According to r2SCAN+rVV10, the band of the torsion of OH bonded to Si (one mode per cell) at the reacting site before the step O-HfI3* + H → O-HfI2* + HI (earlier: HfI4 binds at O-H and loses I as HI) on (101) surface of α-cristobalite SiO2 with 4.9 Q³ silanols/nm² (1.6 nm² surface cell) (remark: such values missed their lab check in r2SCAN+rVV10) has a harmonic vibrational wavenumber ν̃ of 458 cm⁻¹ and an ω_harm (D in place of H) of 328 cm⁻¹.
At the DFT-PBEsol level, the band of the antisymmetric deformation of SiH3 bonded to Si (2 modes per cell) at the reacting site after the step Si2H6(g) → Si2H5* + H* (at two bonded surface atoms (bare Si and bare Ge)) on H/Si(110) (H-capped everywhere but the reacting site) (1.3 nm² surface cell) (remark: the product may have lower forms) shows an intensity-weighted band centre (harmonic) of 887 cm⁻¹.